Calculated properties

1. Cr3Si4 (110) surface [I4/mmm, No. 139], film thickness 4.3 Å: r2SCAN density of states N(E) averaged over approximately EF ± 0.2 eV 0.430 states/eV per atom, spin polarization ratio near the Fermi energy -13.01 %, largest atomic spin magnetic moment 1.813 μB
2. AlSe [P6_3mc, No. 186]: rev-vdW-DF2 V/N 25.1 Å³ per atom
3. Au4In2Sb [P21/m], neutral In interstitial, 28-atom cell, from the pure elements: SG4 (remark: doubtful: it includes the strain energy of another functional's geometry) defect formation enthalpy ΔHf 0.33 eV
4. Hf4VGa3 (100) surface [I4/mcm, No. 140], film thickness 10.4 Å: PBEsol density of states N(E) averaged over approximately EF ± 0.2 eV 1.038 states/eV per atom
5. K2NiF4-type Ca2SiO4 [I4/mmm, No. 139], Pd_Si center, sublattice concentration 1/5: TASK computed occupied-unoccupied gap 2.382 eV
6. CdZn3S2Se2 [Amm2, No. 38], As_S center (next to 2 Cd and 2 Zn), 12.5% As-doped: PBEsol (remark: doubtful) total magnetic moment per cell 0.317 μB, largest atomic spin magnetic moment 0.064 μB
7. Y8ZnAl2 (100) surface [C2/m, No. 12], film thickness 8.8 Å: r2SCAN γ_surf 1.26 J/m²
8. NdBr3 [Cmcm, No. 63], ultrathin sheet, 2L: HSE06+D3(BJ) (remark: doubtful) me* 6.00 m₀
9. Sn4S5SeTe2 [Pm], As substituting for S (site 5 of 5), 1 in 10: HSE06+D3(BJ) density of states N(E) averaged over approximately EF ± 0.4 eV 0.139 states/eV per atom
10. MgSe2 (001) surface [C2/m, No. 12], film thickness 9.7 Å: MS0 conduction band minimum below the vacuum level 3.94 eV
11. ScCu2O4 [C2/c, No. 15], La_Sc center, sublattice concentration 1/4: PBEsol (remark: doubtful: it relaxed to a cell whose proportions differ from the given one's by over 8%) ΔE_sub 0.11 eV
12. Hf2AgCu [P4mm, No. 99]: OFR2 density of states N(E) averaged over approximately EF ± 0.4 eV 0.519 states/eV per atom
13. Y2NiZn7 [P-4m2, No. 115]: AM05 density of states N(E) averaged over approximately EF ± 0.4 eV 0.602 states/eV per atom
14. Rh3Pt4Pd [C2/m]: HSE06 density of states N(E) averaged over approximately EF ± 0.4 eV 1.163 states/eV per atom
15. VP2O7 [P1], Cl substituting for O (site 2 of 4), 1 in 28: r²SCAN+rVV10 total magnetic moment per cell 5 μB, largest atomic spin magnetic moment 1.408 μB
16. CoGe2 [I4/mcm], (101) surface, 9.4 Å film: LDA computed Eg 0.00 eV [experimental value: bulk CoGe2 (phase not stated): band gap 0 eV (metallic, no gap)]
17. SrMgTiPt2 [I-4m2], (100) surface, 6.4 Å film: SevenNet-l3i5 (machine-learned potential) γ_surf 0.94 J/m²
18. Cs2KIrF6 (110) surface [Fm-3m, No. 225], film thickness 12.8 Å: optPBE-vdW conduction band minimum below the vacuum level 2.46 eV
19. NaOsOCl4 [C2/m, No. 12], ultrathin sheet, 2L: HSE06+D3(BJ) (remark: doubtful: this k-mesh is coarse for a metal) work function Φ 7.16 eV
20. Hf2SiAsTe2, ultrathin sheet: PBEsol work function Φ 4.31 eV
21. Sr2Pd [I4/mcm, No. 140]: HISS density of states N(E) averaged over approximately EF ± 0.2 eV 0.418 states/eV per atom
22. WMo4Ni [P-1, No. 2]: SevenNet-l3i5 (machine-learned potential) Voigt–Reuss–Hill shear modulus 50.66 GPa, VRH Young's modulus 142.1 GPa, Poisson's ratio νH in the Hill approximation 0.402, longitudinal acoustic velocity (polycrystalline average) 5.229 km s⁻¹, speed of sound (shear waves, polycrystal) 2.113 km s⁻¹, Debye characteristic temperature from elastic data 287.1 K
23. HfTi4C2N3 [R3m], Nb substituting for Ti (site 3 of 4), 1 in 16: MACE-MPA-0 (machine-learned potential) ΔE_sub 0.97 eV
24. Nb3V8Al [P3m1, No. 156], W_V center (site 2 of 4), sublattice concentration 1/24: r²SCAN+SOC (remark: doubtful: it includes the strain energy of another functional's geometry) ΔE_sub 0.09 eV